1. solid Zn(C14H28N3OS)2 (C14H28N3OS has SMILES CC(C)N(C(=O)N=C([S-])N(C(C)C)C(C)C)C(C)C), molecular solid, space group P21, 2 formula units in the primitive cell: rev-vdW-DF2 (remark: this method missed its lab check on differences between like compounds) ΔZPE of sublimation -3.2 kJ mol⁻¹
2. gas-phase oxidative addition Ru(Me-amd)2(CO) + HCl → RuH(Me-amd)2Cl(CO), Me-amd: N,N'-dimethylacetamidinate: r2SCAN-D4 on a saddle from the learned potential OrbMol-v2 (remark: not checked against measurements; DFT didn't confirm this saddle) saddle-point electronic energy relative to the reactant asymptote on the singlet PES (step 2 of 2) -57.5 kJ mol⁻¹
3. (120) twin–matrix interface in NiSi (structure type MnP): LAK + Landauer transport (remark: the same calculation in r2SCAN missed its lab check on pure metals' clean boundaries) resistance–area product (RA) 1.79 fΩ m², average reflection probability R 51.2 %, Landauer conductance per unit area 0.2856 ×10¹⁵ S/m²
4. transition state in the aqueous cleavage of the Si-O bond of Si(CH3)2(OSi(CH3)3)-OSi(CH3)3 by acid hydrolysis with H3O⁺, 3 further explicit waters, etchant at 1 mol/L, direct path with no adduct; at this point: Si-O forms, Si-O breaks and H transfer: B3LYP-D4/C-PCM (remark: the vibrations don't confirm a saddle) Si(central)–O(leaving) bond length 2.587 Å, imaginary-mode frequency ν_i (magnitude) 23 cm^-1, internuclear distance of the nascent Si–O bond 1.818 Å, attack angle relative to the bond to the leaving group 177 °
5. cubic boron nitride, indium atom occupying a boron lattice site, charge state 0, 1×10²⁰ defects per cm³: HSE06 (partly with r2SCAN force constants) + T-matrix and Boltzmann transport (remark: the same calculation in r2SCAN missed its lab check; from a small supercell, whose images affect the defect strongly) lattice thermal conductivity κ_L at room temperature in the mass-only approximation for defect scattering 349 W/mK, κ_lat at room temperature with the defect modeled as a pure force-constant perturbation 462 W/mK
6. indium zinc oxide (amorphous, 2 In per 1 Zn), In atom (bonded to 5 O; to 6 O without the defect; 2.85 Å from the defect) at an O vacancy (charge +2; the missing O was bonded to 3 In and 1 Zn; nearest metals Zn at 1.9 Å, In at 2.1 Å, In at 2.4 Å, In at 2.9 Å and In at 3.3 Å): HSE06 on r2SCAN geometries (remark: such values missed their lab check, which had only other elements; a learned potential made the glass; includes a lasting rearrangement of the glass) C_Q (e²qQ/h) of ¹¹⁵In 198 MHz
7. reaction of HCl with InCl2(H2O)–PH2 (model compound for InP) that cleaves the In–P linkage in aqueous solution, pathway with the new ligand coordinating to the metal first, 3 additional explicit waters, preformed etchant complex at 1 mol/L: ωB97M-V/SMD//B3LYP-D4 (remark: this method missed its lab check; includes the metal's uptake of water; the metal may hold too few waters) ΔE_elec of the product complex vs. separated reactants -89.0 kJ mol⁻¹
8. SiMe3Cl adsorbed on bare α-MoO3(010), 0.77 intact molecules per nm²: rev-vdW-DF2//r2SCAN+rVV10 (remark: not checked against measurements; at best metastable, as a reacted form is lower in r2SCAN+rVV10) E_ads (negative for stable adsorption) -0.28 eV
9. zinc-blende Ge0.5Si0.5 [F-43m], nitrogen atom occupying a germanium lattice site, ordered approximant, charge state q = -1, with N off-centering, 1 x 10^20 defects per cm³, electron–phonon scattering not included: r2SCAN + T-matrix and Boltzmann transport (remark: this method missed its lab check on dopants that give free carriers; the real, disordered material conducts heat much less well; its structure depends on the supercell's size) phonon thermal conductivity at room temperature with mean free paths limited to 20 nm by boundary scattering 6.82 W/mK, phonon thermal conductivity at room temperature with mean free paths limited to 100 nm by boundary scattering 12.2 W/mK, phonon thermal conductivity at room temperature with mean free paths limited to 1000 nm by boundary scattering 18.1 W/mK
10. gas-phase reaction InMe2(nPr) → InHMe2 + propene: CCSD(T)//PBE0-D3(BJ) (remark: not checked against measurements) one-step activation enthalpy at 298 K 141.9 kJ mol⁻¹
11. borophosphosilicate glass with three B and two P to 14 Si (modelled as Si28B6P4O75), one H2O molecule: rev-vdW-DF2 on r2SCAN+rVV10 geometries (remark: not checked against measurements; the glass is a bond-switching model) solution energy E_sol at the lowest-energy site (gas-phase reference, negative = bound, median over 5 simulation cells) -0.56 eV
12. amorphous C96H54 (a-C:H, [H] = 36 at.%), one Ne atom, lowest-energy site in one cell, centered 2.38 Å from the nearest atom of the pristine glass, shortest contact Ne–H 2.43 Å: r2SCAN on r2SCAN+rVV10 geometries (remark: not checked against measurements; the glass is a bond-switching model) solution energy E_sol (gas-phase reference, negative = bound) 0.03 eV
13. tetragonal (P42/nmc) Hf0.5Zr0.5O2 with Ga on 6.25% of the cation sites and compensating vacancies on 1.56% of the O sites, clamped to the polar phase's (001) plane at -3% biaxial strain, in its own lowest orientation, one quasi-random Hf15Zr15Ga2O63 cell: r2SCAN+rVV10 average effective coordination number of Ga 4.0, average length of bonds to Ga 1.872 Å, average effective coordination number of Hf 6.3, average length of bonds to Hf 2.108 Å, average effective coordination number of Zr 6.5, average length of bonds to Zr 2.133 Å
14. GaP [F-43m], slip by 1/6[11-2] on (111), in the glide set, with 2×10²⁰ free holes per cm³: PBEsol on r2SCAN geometries (remark: not checked against measurements) γ_usf with in-plane atomic positions held fixed and relaxation along the plane normal 1338 mJ/m², generalized stacking fault energy (GSFE) at the end of the slip path, relaxed only normal to the fault plane 37.4 mJ/m²
15. isolated B⁰–Pb⁰ atom pair, lowest electronic state found, relative to the separated-atom limit: scalar-relativistic r2SCAN (remark: not checked against measurements; lacks spin-orbit coupling, which matters here) interaction energy at a separation of 0.8 Å 142.3 eV, interaction energy at a separation of 0.9 Å 88.76 eV, interaction energy at a separation of 1 Å 56.58 eV, interaction energy at a separation of 1.1 Å 36.42 eV, interaction energy at a separation of 1.2 Å 23.33 eV, interaction energy at a separation of 1.3 Å 14.62 eV
16. interstitial H in amorphous InGaZnO4 of low density (5.24 g/cm³), mean over samples: HSE (remark: a learned potential made the glass; not checked against measurements; the RPA puts such levels lower in energy; some of its traps are shallow in r2SCAN, and may ionise in a larger cell) energy of the conduction band minimum relative to the (+1/-1) transition level, between each charge state's most favourable site -0.29 eV
17. TiSi(210) surface reaction CH4* → CH3* + H* (Si-terminated slab, cell edges b < c < a): RPBE//rev-vdW-DF2 (remark: not checked against measurements) reaction energy at infinite separation of the adsorbed species 0.74 eV
18. beta-silicon nitride, interstitial arsenic atom, q = +2, 1 unpaired spin: HSE As-N bond length (6 nearest N atoms) 2.45 Å
19. the reaction Al(N(CH3)2)2Cl* → Al(N(CH3)2)Cl* + N(CH3)2* on Al-terminated γ-TiAl(110): rev-vdW-DF2 Al-N bond length in the transition state (breaking bond) 2.96 Å, modulus of the imaginary harmonic frequency of the transition structure on a rigid slab 114 cm^-1, Bader charge on the adsorbate in the transition state (net) -1.43 e, ZPVE correction to the forward barrier height -0.05 eV
20. Pt_Al defect 2.1 Å beneath the Al/Co-terminated (110) surface of CoAl: rev-vdW-DF2 (remark: this method missed its lab check on pure metals) Pt_Al defect formation energy with chemical potentials from solid Pt and solid Al 1.63 eV
21. Cl at the coincidence interface of Rh(111) with Ti(0001), one solute atom per 1.00 nm², matched at 16:13 surface cells, rotated by 13.9°, Ti strained by 1.6% and 1.6%: RPBE (remark: the same calculation in r2SCAN missed its lab check; an idealized interface, with no sites tried inside the Ti; a lower, rearranged form isn't counted; the conductor would break within itself first) Rice-Wang change in work of separation per solute atom, solute on the Ti fracture surface (negative if embrittling) -5.59 eV
22. α-cristobalite SiO2(101) at a single-silanol coverage of 4.9 groups/nm², etch step (*O)2(*S)SiF + H2O(g) → (*O)2SiF(OH) + *SH (H2O breaking the Si-S back bond; S in place of one of the site's O neighbours), periodic slab with a lateral area of 1.63 nm²: r2SCAN+rVV10 zero-point vibrational energy (ZPVE) correction to the barrier height from the adsorbed state -0.14 eV, zero-point energy correction to the TS energy with respect to the isolated reactants -0.04 eV, ΔZPE_ads (before reaction) 0.11 eV, change in zero-point energy from the separated reactants to the product 0.03 eV
23. Si dangling bond (backed by two Si and one O) with added Cl near the interface of La-doped HfO2/SiO2 on Si(001), 0.4 Å above the lower Si(001)/SiO2 interface, in the Si, interface 4: HISS (remark: one site in one model; the site was built around H, so may be tight; a lower structure may be missing; not checked against measurements) binding energy of Cl relative to a free Cl atom (positive if bound), charge state 0 before and after binding 4.39 eV, chlorine binding energy referenced to the free atom for a Fermi level at the silicon valence band edge (positive when bound) 4.01 eV, E_bind (isolated Cl atom reference, E_F = E_V + E_g/2 of Si, > 0 if bound) 4.39 eV, BE relative to gas-phase atomic Cl (E_C − E_F = 0 in Si, positive = favorable binding) 4.39 eV
24. gas-phase dissociative electron attachment e⁻ + ZrCpCl → ZrCl⁻ + Cp: ωB97M-V//ωB97X-D3(BJ) (remark: not checked against measurements) thermochemical reaction threshold ΔE(0 K) 3.85 eV